Calculated properties

## Cd3S2Te in P3m1, (11-20) surface, 6.4 Å film
vdW-DF-cx results
remark: doubtful: it includes the strain energy of another functional's geometry
specific surface energy: 0.45 J/m²

## Nb3Cr in Fm-3m, no. 225, (110) face, slab thickness = 6.7 Å
HISS results
remark: doubtful: it includes the strain energy of another functional's geometry
specific surface energy: 2.56 J/m²

## TiMo2Ga2 in P4/mbm, no. 127, (100) face, slab thickness = 10.0 Å
r2SCAN+SOC results
remark: doubtful: it includes the strain energy of another functional's geometry
specific surface energy: 2.76 J/m²

## Cd2Hg2ZnSe5 in I-4m2, (100) surface, 8.5 Å film
Stillinger-Weber (force field) results
specific surface energy: 0.70 J/m²

## Au2GaSn2 in Cmc21, (010) surface, 19.4 Å film
PET-OMat-S (machine-learned potential) results
specific surface energy: 0.43 J/m²

## Ni3CuAl2 in P4/mmm, no. 123, (101) face, slab thickness = 8.2 Å
DFT-LDA results
specific surface energy: 2.87 J/m²

## Y2SbTe in P4/mmm, no. 123, (110) face, slab thickness = 12.2 Å
HISS+SOC results
remark: doubtful: it includes the strain energy of another functional's geometry
specific surface energy: 0.48 J/m²

## Ti3MoN2 in C2/m, no. 12, (100) face, slab thickness = 12.7 Å
HISS results
remark: doubtful: it includes the strain energy of another functional's geometry
specific surface energy: 1.85 J/m²

## Ti5Rh4Pt in P4/mmm, no. 123, (110) face, slab thickness = 4.1 Å
DFT-LDA results
remark: doubtful: it includes the strain energy of another functional's geometry
specific surface energy: 2.43 J/m²

## Pb2CdSnSe4 in R3m, no. 160, (11-20) face, slab thickness = 4.2 Å
PET-OMAD-S (machine-learned potential) results
specific surface energy: 0.21 J/m²

## In2Te in P-3m1, no. 164, (0001) face, slab thickness = 22.1 Å
DFT-LDA results
specific surface energy: 0.51 J/m²

## ZrPtPd2 in Cmcm, no. 63, (001) face, slab thickness = 4.6 Å
EAM (force field) results
specific surface energy: 1.68 J/m²

## ZrCrAlC in P-6m2, no. 187, (11-20) face, slab thickness = 4.6 Å
GGA-PBEsol results
specific surface energy: 2.03 J/m²

## Sr2PtZn in P21/m, no. 11, (010) face, slab thickness = 6.6 Å
r2SCAN+SOC results
remark: doubtful: it includes the strain energy of another functional's geometry
specific surface energy: 0.69 J/m²

## SrLaAgIn in F-43m, no. 216, (110) face, slab thickness = 5.5 Å
HSE results
remark: doubtful: it includes the strain energy of another functional's geometry
specific surface energy: 0.58 J/m²

## Ca3Mg2Al7 in C2/m, (100) surface, 13.8 Å film
HSE03 results
remark: doubtful: it includes the strain energy of another functional's geometry
specific surface energy: 0.84 J/m²

## ordered Mg0.8Zn0.2Se in R3m, no. 160, (11-20) face, slab thickness = 8.3 Å
PET-OMat-S (machine-learned potential) results
specific surface energy: 0.40 J/m²

## HfTiMoCu in P4mm, no. 99, (110) face, slab thickness = 6.9 Å
GGA-PBEsol results
specific surface energy: 2.19 J/m²

## HfPo in P63/mmc, no. 194, (11-20) face, slab thickness = 3.7 Å
HSE results
remark: doubtful: it includes the strain energy of another functional's geometry
specific surface energy: 0.66 J/m²

## ordered SrAuP0.5As0.5 in P-6m2, no. 187, (11-20) face, slab thickness = 6.6 Å
optB88-vdW results
remark: doubtful: it includes the strain energy of another functional's geometry
specific surface energy: 0.95 J/m²

## Ta3Mo in P4/nmm, no. 129, (101) face, slab thickness = 9.4 Å
BEEF-vdW results
remark: doubtful: it includes the strain energy of another functional's geometry
specific surface energy: 2.97 J/m²

## SrMgPd2Ga in I-4m2, (100) surface, 6.3 Å film
DFT-LDA results
remark: doubtful: it includes the strain energy of another functional's geometry
specific surface energy: 1.09 J/m²

## V2SnO6 in P-31m, (11-20) surface, 7.3 Å film
SevenNet-l3i5 (machine-learned potential) results
specific surface energy: 1.01 J/m²

## ordered Cs0.5Rb0.5LaO2 in P-6m2, no. 187, (11-20) face, slab thickness = 5.6 Å
r2SCAN+D4 results
specific surface energy: 0.86 J/m²

## ZrFe4Si2 in P42/mnm, (100) surface, 10.3 Å film
DFT-LDA results
remark: doubtful: it includes the strain energy of another functional's geometry
specific surface energy: 3.26 J/m²

## SrCoSi in P4/nmm, (100) surface, 7.7 Å film
HSE results
remark: doubtful: it includes the strain energy of another functional's geometry
specific surface energy: 1.23 J/m²

## CaPdBi in Pnma, no. 62, (100) face, slab thickness = 11.1 Å
PET-OMat-S (machine-learned potential) results
specific surface energy: 0.65 J/m²

## Y2Cr2CSi2 in C2/m, (100) surface, 12.8 Å film
SevenNet-0 (machine-learned potential) results
specific surface energy: 2.09 J/m²

## CaYCu2Ga4 in Amm2, no. 38, (010) face, slab thickness = 10.6 Å
HSE results
remark: doubtful: it includes the strain energy of another functional's geometry
specific surface energy: 1.21 J/m²

## KNaGdTaO5 in P4/nmm, no. 129, (100) face, slab thickness = 8.5 Å
GGA-PBEsol results
specific surface energy: 0.73 J/m²

## Ag3Cu7 in P4/mmm, (101) surface, 5.6 Å film
PET-OMAD-S (machine-learned potential) results
specific surface energy: 1.61 J/m²

## mu-Nb6Ni7, (10-11) face, slab thickness = 8.2 Å
GGA-PBEsol results
specific surface energy: 2.83 J/m²